Calculated properties

transition-state theory on r²SCAN+rVV10 predicts that a single Co adatom on Ta(110) with W in a quarter of its top layer (remark: not checked against measurements; functionals disagree on its spin; the added element's arrangement is assumed) has a rate per path of hopping in the easiest direction (25 °C) of 0.24 s⁻¹, a rate per path of hopping in the easiest direction (100 °C) of 100 s⁻¹, a rate per path of hopping in the easiest direction (250 °C) of 100000 s⁻¹ and a rate per path of hopping in the easiest direction (400 °C) of 4.7e+06 s⁻¹.